Calculated properties

AgCuHgSnTe₄ (I4̄), +3% strain applied along the [100] axis
functional: r²SCAN
lattice constant c: 12.34 Å
density: 6.447 g/cm³
mean distance to the nearest neighbour: 2.668 Å
shortest distance from Hg to its first shell of neighbours: 2.877 Å
longest distance from Hg to its first shell of neighbours: 2.878 Å
mean transverse strain: -1.167 %

ZrMnGe (P6̄2m), uud spin arrangement
functional: AM05
net moment: 0.23 μB per atom